{"formula": "Rh7Al", "sg": "Fm-3m", "xc": "GFN1-xTB (tight binding)", "bulk modulus B [GPa]": 185}
{"formula": "SbAlF6", "sg": "R-3", "xc": "PET-OMat-S (machine-learned potential)", "bulk modulus B [GPa]": 18}
{"formula": "Ca2 Ge1 Mg1 N1", "sg": "No. 123", "xc": "HSE06", "bulk modulus B [GPa]": 66}
{"formula": "Fe2 Sn1", "sg": "No. 164", "xc": "r²SCAN", "bulk modulus B [GPa]": 118}
{"formula": "Ag2 Au7 In2", "sg": "No. 12", "xc": "MACE-MPA-0 (machine-learned potential)", "bulk modulus B [GPa]": 88}
{"formula": "MnNi5Ga4", "sg": "P4/mmm", "xc": "PBEsol", "bulk modulus B [GPa]": 176}
{"formula": "Bi1 Co1 Ga1 In1 La1", "sg": "No. 1", "xc": "PET-OMat-S (machine-learned potential)", "bulk modulus B [GPa]": 51}
{"formula": "Mn5 Ru1", "sg": "No. 189", "xc": "PET-OMat-S (machine-learned potential)", "bulk modulus B [GPa]": 227}
{"formula": "In1 Pt3", "sg": "No. 139", "xc": "PBEsol", "bulk modulus B [GPa]": 223}
{"formula": "Co2 Pb2 Ti3 Zr1", "sg": "No. 6", "xc": "PET-OMat-S (machine-learned potential)", "bulk modulus B [GPa]": 98}
{"formula": "Mo8 Ni1", "sg": "No. 139", "xc": "r²SCAN", "bulk modulus B [GPa]": 260}
{"formula": "Ba1 Mg1 Pb1", "sg": "No. 129", "xc": "HSE06", "bulk modulus B [GPa]": 30}
{"formula": "Cr4 Ni1 Ta5", "sg": "No. 123", "xc": "PET-OMat-S (machine-learned potential)", "bulk modulus B [GPa]": 210}
{"formula": "Cd1 Mg1 S1 Se2 Zn1", "sg": "No. 1", "case": "P1 order with 56% unlike pairs", "xc": "SevenNet-l3i5 (machine-learned potential)", "bulk modulus B [GPa]": 50}
{"formula": "Cd3 Pb3 Se1 Te5", "sg": "No. 8", "xc": "MACE-MPA-0 (machine-learned potential)", "bulk modulus B [GPa]": 16}
{"formula": "Be1 Mn1 O2", "sg": "No. 122", "case": "on the lattice of BeMgO2", "xc": "r²SCAN", "bulk modulus B [GPa]": 211}
{"formula": "VPt3", "sg": "Pm-3m", "xc": "HSE06", "bulk modulus B [GPa]": 240}
{"formula": "At6 C6", "sg": "No. 14", "xc": "PET-MAD-S 1.6+D3(BJ) (machine-learned potential)", "bulk modulus B [GPa]": 16}
{"formula": "BeMg3S2Te2", "sg": "R3m", "xc": "r²SCAN", "bulk modulus B [GPa]": 51}
{"formula": "Co2 Si2 Ti1", "sg": "No. 139", "xc": "PET-OMat-S (machine-learned potential)", "bulk modulus B [GPa]": 174}
{"formula": "TiNb2Mo", "sg": "Immm", "xc": "MACE-MPA-0 (machine-learned potential)", "bulk modulus B [GPa]": 152}
{"formula": "Ag1 O5 Se2", "sg": "No. 15", "xc": "SevenNet-l3i5+D3(BJ) (machine-learned potential)", "bulk modulus B [GPa]": 20}
{"formula": "Cu1 Ru1 Zn2", "sg": "No. 221", "xc": "MACE-MPA-0 (machine-learned potential)", "bulk modulus B [GPa]": 134}
{"formula": "H1 K1 Se1", "sg": "No. 11", "case": "on the lattice of RbHSe", "xc": "PBEsol", "bulk modulus B [GPa]": 7}